[r2SCAN] tetragonal Sr3LaV3O10 [P4/mmm]: density = 5.73 g/cm³, energy above competing phases = 5 meV/atom, cohesive energy = 6.17 eV/atom, states at Fermi level = 0.25 per eV per atom
[r2SCAN] hexagonal Pt9Ga3B4(10-10) surface [P-62c]: surface energy = 1.43 J/m2